## Ta2TiCN2 [#187]
WC results
average DOS within approximately ±0.2 eV of the Fermi level: 0.697 states/eV per atom

## ZnPt [#221]
DFT-PBEsol results
theoretical density: 15.50 g/cc
mean NN distance: 2.627 Å
a: 3.033 Å
avg. NN distance at the Zn site (8 neighbors): 2.627 Å

## ZrTe [P-6m2]
PET-OMAD-S (machine-learned potential) results
incompressibility: 100 GPa

## GaBAs2 [P-4m2]
SCAN results
volume: 17.8 Å³ per atom